monoclinic HfO2 (P21/c), Pb on Hf's site, charge +1, spin 1/2, about C1 symmetry, nucleus: O with 2 Hf at 2.14 to 2.17 Å and 1 Pb at 2.35 Å, with the most spin; HSE06; smallest-magnitude principal value of the ¹⁷O hyperfine tensor 72.9 MHz; principal component of A(¹⁷O) with the second-largest magnitude 76.2 MHz; ¹⁷O HFC principal value Aii (greatest in magnitude) -280 MHz; core contribution to the ¹⁷O Fermi contact term 102 MHz
alpha-Al₂O₃ (#167), Ge_{Al}–Zn_{Al} complex, charge +1, spin 1/2, about C1 symmetry, nucleus: O with 3 Al at 1.86 to 1.96 Å and 1 Zn at 2.08 Å, with the most spin; HSE06; smallest-magnitude principal value of the ¹⁷O hyperfine tensor 8.12 MHz; principal component of A(¹⁷O) with the second-largest magnitude 8.21 MHz; ¹⁷O HFC principal value Aii (greatest in magnitude) -98.1 MHz; core contribution to the ¹⁷O Fermi contact term 29.7 MHz